{"formula": "SiH3N(CH3)2* → SiH2N(CH3)2* + H* on CoSi(100) (Co/Si-terminated) with 2.6 nm⁻² of preadsorbed acetylacetonate", "case": "1.56 nm² cell, acac: acetylacetonate", "xc": "harmonic transition-state theory on optB88-vdW//rev-vdW-DF2", "remark": "the same calculation in rev-vdW-DF2 missed its lab check on clean surfaces' barriers; it may split as it lands; may be too fast, as any rise to the separated fragments isn't counted", "log10 of the forward rate constant in s⁻¹ at 200 °C": 7.6, "log10 of the forward rate constant in s⁻¹ at 300 °C": 8.0, "log10 of the forward rate constant in s⁻¹ at 400 °C": 8.2}